Task: estimate the r2SCAN+rVV10 result for Ca3BiCl3 (space group Pm-3m).
Answer: net magnetic moment 0.00 μB/atom

Q: What does r2SCAN+rVV10 give for CaAuCl3 (space group P2/m)?
A: The net magnetic moment is 0.00 μB/atom.

Q: What does DFT-r2SCAN give for LaIr2Ge2 (space group I4/mmm)?
A: The net magnetic moment is 0.00 μB/atom.

Q: What does DFT-PBE give for TaNiPt2 (space group I4/mmm)?
A: The net magnetic moment is 0.00 μB/atom.

Q: What does DFT-r2SCAN give for PtBiSb (space group P2_13)?
A: The net magnetic moment is 0.00 μB/atom.

Q: What does r2SCAN+rVV10 give for ScTe4 (space group P4/mcc)?
A: The net magnetic moment is 0.00 μB/atom.

Q: What does r2SCAN+rVV10 give for IrI3 (space group C2/m)?
A: The net magnetic moment is 0.00 μB/atom.

Task: estimate the DFT-r2SCAN result for BiTaOF6 (space group Pnma).
Answer: net magnetic moment 0.00 μB/atom

Q: What does r2SCAN+rVV10 give for Cs2TlBi (space group Fm-3m)?
A: The net magnetic moment is 0.00 μB/atom.

Task: estimate the DFT-r2SCAN result for In2Pb (space group P6/mmm).
Answer: net magnetic moment 0.00 μB/atom

Task: estimate the DFT-r2SCAN result for Rb2BaTa2O7 (space group I4/mmm).
Answer: net magnetic moment 0.00 μB/atom

Task: estimate the DFT-r2SCAN result for CaMg3Hg4 (space group Im-3m).
Answer: net magnetic moment 0.00 μB/atom